chlorine substituting for ruthenium at the Σ9 (221)[1-10] symmetric tilt grain boundary in CsCl-type RuAl, areal solute density 1/0.80 nm⁻² by RPBE (remark: not checked against measurements; the solute relaxes over 1 Å off that site) => E_seg,min (from a substitutional site in bulk RuAl, negative if bound) -1.57 eV